Q: What does r2SCAN give for In5La3Pt (P-62m)?
A: The magnetic moment is 0.0 μ_B/atom.

Task: estimate the r2SCAN result for BiRuTh (F-43m).
Answer: computed energy gap 0.0 eV